Simulation summary

N12 gives Zr_Ta in tetragonal MnMoTa₂ (P4/mmm) (1 in 16) a mean density of states in a window of roughly ±0.4 eV centred on EF of 0.694 states/eV per atom.

r2SCAN gives Ag_Cu in cubic CuFr₂F₆ (Fm-3m) (1 in 4) (remark: doubtful: the cells may differ in a second way, such as a distortion that only some of them made, so their differences needn't come from the stated change) a mean density of states in a window of roughly ±0.4 eV centred on EF of 0.282 states/eV per atom and a near-EF spin polarization of 80.89 %.

r2SCAN+SOC gives Bi2In3SbTe9 (Cm) a mean density of states in a window of roughly ±0.4 eV centred on EF of 0.208 states/eV per atom.

PBEsol gives orthorhombic Rh₂Ru₄NbTa (Pmm2) a mean density of states in a window of roughly ±0.4 eV centred on EF of 0.935 states/eV per atom.

r2SCAN gives triclinic Ga₃In₄Zn₄Ge (P1) a mean density of states in a window of roughly ±0.4 eV centred on EF of 0.323 states/eV per atom.

r2SCAN+SOC gives In3PSb2 (P-3m1) a mean density of states in a window of roughly ±0.4 eV centred on EF of 0.453 states/eV per atom.

r2SCAN+rVV10+SOC gives Cd substituting for Tl (8-fold site) in Pd3Tl2S2 (R-3m) (1 in 8) a mean density of states in a window of roughly ±0.4 eV centred on EF of 0.453 states/eV per atom.

HSE06 predicts that tetragonal ScY₄S₄ (I4/m) has a mean density of states in a window of roughly ±0.4 eV centred on EF of 0.484 states/eV per atom.

rev-vdW-DF2 predicts that a sheet of Nb3Br8 has a mean density of states in a window of roughly ±0.4 eV centred on EF of 0.259 states/eV per atom.

rev-vdW-DF2 predicts that Sr2N2I (P-1) has a mean density of states in a window of roughly ±0.4 eV centred on EF of 0.412 states/eV per atom.

PBEsol gives Au_Pd⁰ (next to 4 Au, 6 Pd and 2 Sb) in monoclinic Au₂Pd₅Sb (C2/m) (32-atom cell) a mean density of states in a window of roughly ±0.4 eV centred on EF of 0.455 states/eV per atom.

r2SCAN gives C_H (9-fold site) in hexagonal plutonium trihydride (P6₃/mmc) (16.7% C) (remark: not the ground state) a mean density of states in a window of roughly ±0.4 eV centred on EF of 0.611 states/eV per atom, a near-EF spin polarization of 87.25 %, a total spin magnetic moment of the cell of 8.937 μB and a largest on-site spin moment of 4.565 μB.

r2SCAN gives tetragonal YSr₄Se₅ (I4/m) a mean density of states in a window of roughly ±0.4 eV centred on EF of 0.270 states/eV per atom.

HSE06 predicts that Se_P in tetragonal Cu₂PS₄ (I-42m) (1 in 8) (remark: doubtful: it relaxed to a cell whose proportions differ from the given one's by over 8%) has a mean density of states in a window of roughly ±0.4 eV centred on EF of 0.510 states/eV per atom.

GFN1-xTB (tight binding) predicts that a neutral Se vacancy (site 6 of 7) in TaW3SSe7 (Cm) (24-atom cell) (remark: doubtful: the cells may differ in a second way, such as a distortion that only some of them made, so their differences needn't come from the stated change) has a mean density of states in a window of roughly ±0.4 eV centred on EF of 0.262 states/eV per atom.

r2SCAN gives S_P⁰ in trigonal Y₃PS₂ (P-3m1) (24-atom cell) a mean density of states in a window of roughly ±0.4 eV centred on EF of 0.379 states/eV per atom.